DFT results

PBEsol run on LaAuAs, (11-20) film, about 9 Å thick (on the ordered crystal's own axes), with Cu for the outermost Au finished: work function = 3.37 eV
HISS run on Ti2RuNi2Al5 (P4/mmm), (101) surface, 5.7 Å film finished: work function = 3.94 eV
PBEsol+SOC run on HfTiCu (001) surface (P4/nmm), 10.6 Å thick film finished: work function = 4.11 eV
HSE06 run on PtNi2Cu3 (11-20) surface (P-6m2), 6.4 Å thick film (remark: doubtful) finished: work function = 4.57 eV
HSE06 run on Au4Al (Cmmm), (010) surface, 14.6 Å film finished: work function = 5.03 eV
PBEsol run on Ba8Ca (101) surface (I4/mmm), 11.2 Å thick film finished: work function = 2.33 eV
HSE06 run on CaMgAuAl (001) surface (C2/m), 15.1 Å thick film finished: work function = 3.25 eV
PBEsol run on BaCa3Pd (I4mm), (100) surface, 8.6 Å film finished: work function = 2.73 eV
HSE06 run on PtPd8 (001) surface (I4/mmm), 3.9 Å thick film finished: work function = 5.13 eV
r2SCAN+SOC run on MgLaAgIn (F-43m), (110) surface, 5.1 Å film finished: work function = 3.27 eV
HISS run on GeSbTe3, arsenic-for-germanium substitution (As_Ge) in a sheet, 14.3% As-doped (remark: doubtful) finished: work function = 5.20 eV
HSE06 run on Zr2Ni2Sn (100) surface (P4_2/mnm), 7.0 Å thick film finished: work function = 3.60 eV